Relaxed structures from a DFT study of these cases:
- bulk wurtzite Al0.67Sc0.33N; ordered alloy with zigzag chains of the rarer cation, at +2% biaxial strain in its (0001) plane
- bulk bcc Mo; stress-free
- a shorted capacitor of wurtzite Al0.67Sc0.33N (0001) between Mo(110) electrodes; 8 cation planes thick, ordered alloy with zigzag chains of the rarer cation, at +2% biaxial strain, bcc Mo strained to fit the film, abrupt single-domain model

They can include metastable forms, forms that only their symmetry keeps from distorting, and reference structures, such as a clean host or a free molecule. Many lattices were held, and may come from another functional. Learned potentials proposed many of the starting structures, and made any amorphous part.

A periodic stack of film and electrode (48 Al, 60 Mo, 72 N and 24 Sc atoms), relaxed in r2SCAN+rVV10 with its third lattice vector free:
204
Lattice="5.7491 0 0 -2.8746 15.0095 0 -0.9863 -5.3536 30.6712" pbc="T T T"
N 3.064 8.116 1.74
N 2.966 1.773 1.842
N 0.08 3.116 1.799
N 0.222 6.878 1.757
N 2.963 11.858 1.75
N 0.046 13.154 1.783
N 2.772 4.97 2.005
N -0.155 10.022 2.016
N 5.532 -0.036 2.052
Sc 2.012 9.966 2.147
Sc 1.93 -0.013 2.227
Sc -0.819 5.001 2.164
Al 1.906 3.256 2.336
Al -0.907 8.279 2.347
Al 4.755 1.692 2.398
Al 1.992 6.697 2.363
Al -1.003 11.715 2.382
Al 1.854 13.259 2.375
N 1.834 3.165 4.224
N 1.875 6.799 4.231
N -1.006 8.163 4.22
N -1.069 11.811 4.246
N 1.794 13.138 4.242
N 4.702 1.801 4.27
N 2.048 -0.025 4.423
N -0.764 4.994 4.38
N 2.094 9.971 4.375
Sc 2.85 4.968 4.625
Sc -0.039 9.996 4.628
Sc -0.09 -0.036 4.656
Al 2.88 1.692 4.778
Al 0.03 3.274 4.773
Al 0.057 6.697 4.773
Al 2.928 8.272 4.773
Al 2.877 11.686 4.788
Al -0.007 13.273 4.797
N 2.956 1.792 6.661
N 0.093 3.172 6.659
N 0.117 6.803 6.654
N 2.991 8.169 6.653
N 2.957 11.795 6.667
N 0.081 13.173 6.673
N -0.159 -0.027 6.838
N 2.748 4.977 6.829
N -0.134 9.991 6.821
Sc 1.973 -0.02 7.086
Sc -0.872 4.989 7.085
Sc 1.994 9.975 7.089
Al 4.773 1.697 7.191
Al 1.907 3.268 7.197
Al 1.93 6.695 7.191
Al -0.948 8.275 7.192
Al -0.973 11.696 7.202
Al 1.895 13.268 7.21
N 4.701 1.795 9.077
N 1.83 3.165 9.082
N 1.851 6.799 9.078
N -1.025 8.177 9.075
N -1.041 11.798 9.086
N 1.83 13.172 9.094
N 2.058 -0.024 9.268
N -0.796 4.987 9.267
N 2.078 9.985 9.259
Sc -0.072 -0.018 9.522
Sc 2.815 4.975 9.505
Sc -0.051 9.991 9.517
Al 2.889 1.691 9.622
Al 0.017 3.26 9.62
Al 0.035 6.706 9.616
Al 2.912 8.274 9.618
Al -2.852 11.701 9.629
Al 0.015 13.273 9.632
N 2.966 -1.833 11.516
N 2.954 1.786 11.503
N 0.08 3.157 11.504
N 0.105 6.808 11.495
N 2.985 8.18 11.497
N -2.776 11.8 11.512
N -0.153 -0.014 11.717
N 2.733 4.97 11.691
N -0.124 9.992 11.693
Sc -0.87 4.987 11.914
Sc 1.986 -0.023 11.959
Al 1.89 3.248 12.045
Al 1.919 6.708 12.025
Al -0.954 8.278 12.043
Sc 2.004 9.988 11.958
Al 4.779 -1.744 12.059
Al -0.994 1.703 12.068
Al -0.963 11.702 12.058
N 4.712 -1.851 13.938
N 1.799 3.146 13.927
N 1.854 6.809 13.894
N -1.025 8.178 13.921
N -1.03 11.795 13.937
N -1.094 1.815 13.957
N -0.786 4.988 14.098
N 2.064 -0.028 14.163
N 2.092 9.996 14.163
Sc 2.812 4.973 14.288
Sc -0.096 -0.012 14.352
Al 0.05 6.709 14.441
Sc -0.051 9.984 14.387
Al 2.905 -1.751 14.493
Al 2.849 1.705 14.531
Al -0.001 3.264 14.479
Al 2.915 8.256 14.477
Al -2.827 11.719 14.506
N 0.153 6.808 16.311
N 2.994 -1.886 16.367
N 2.881 1.832 16.446
N 0.056 3.154 16.383
N 2.748 4.968 16.417
N 3.002 8.127 16.351
N -2.716 11.846 16.404
N -0.265 -0.006 16.474
N -0.128 9.964 16.569
Sc -0.885 5.022 16.745
Sc 1.92 -0.071 16.832
Sc 2.03 9.97 16.809
Al 4.795 -1.72 16.914
Al -1.041 1.683 16.893
Al 1.857 3.367 16.933
Al 1.963 6.626 16.894
Al -0.925 8.251 16.91
Al -0.907 11.664 16.956
Mo -1.027 -0.046 19.244
Mo -0.22 9.934 19.161
Mo 2.775 2.339 19.318
Mo 0.701 -2.58 19.368
Mo 3.577 -2.466 19.369
Mo -0.133 2.556 19.376
Mo -2.204 5.043 19.371
Mo 0.785 5.029 19.468
Mo -1.198 7.472 19.508
Mo 1.692 7.541 19.519
Mo 1.753 -0.06 19.56
Mo -3.101 9.954 19.564
Mo -0.222 -1.293 21.502
Mo 2.697 -1.308 21.497
Mo 0.748 1.235 21.492
Mo 3.668 1.229 21.481
Mo -1.157 3.721 21.476
Mo 1.743 3.73 21.51
Mo -1.136 11.219 21.5
Mo 1.672 11.208 21.504
Mo -0.206 6.204 21.565
Mo 2.684 6.209 21.57
Mo -2.086 8.736 21.577
Mo 0.739 8.724 21.581
Mo 0.753 -2.541 23.689
Mo 3.629 -2.539 23.706
Mo -1.183 -0.038 23.69
Mo 1.696 -0.033 23.683
Mo -0.224 2.487 23.68
Mo 2.667 2.454 23.693
Mo -2.118 4.961 23.74
Mo 0.779 4.967 23.713
Mo -3.03 9.979 23.732
Mo -1.124 7.457 23.765
Mo 1.74 7.482 23.753
Mo -0.18 9.978 23.761
Mo -0.253 -1.268 25.84
Mo 0.682 1.225 25.825
Mo 1.781 -3.763 25.923
Mo 4.68 -3.783 25.911
Mo 2.639 -1.297 25.858
Mo 3.559 1.208 25.917
Mo -1.184 3.694 25.877
Mo 1.653 3.685 25.913
Mo 2.72 6.21 25.931
Mo -0.146 6.205 25.952
Mo -2.009 8.702 25.978
Mo 0.851 8.747 25.966
Mo 1.38 0.16 27.892
Mo 3.729 -2.58 27.964
Mo 2.633 2.454 28.021
Mo -2.202 5.075 27.974
Mo -2.732 9.946 28.035
Mo 0.759 -2.365 28.115
Mo 0.743 4.781 28.082
Mo -0.896 7.353 28.071
Mo 1.771 7.491 28.109
Mo -0.125 10.045 28.109
Mo -1.449 -0.202 28.169
Mo -0.471 2.439 28.16
N 0.993 1.506 29.717
N -2.213 6.538 29.756
N 3.607 -3.587 29.945
N -1.913 2.834 29.91
N 0.601 7.745 29.925
N 0.862 -2.206 30.174
N -1.67 -0.331 30.407
N 1.05 4.617 30.448
N -1.944 9.672 30.379
Sc 1.937 -0.418 30.463
Sc -1.038 4.709 30.486
Sc 1.685 9.605 30.529
Al 1.84 -3.692 30.637
Al -0.964 -2.106 30.573
Al -0.861 1.356 30.582
Al 1.971 2.973 30.552
Al 1.784 6.325 30.559
Al -1.155 7.974 30.611
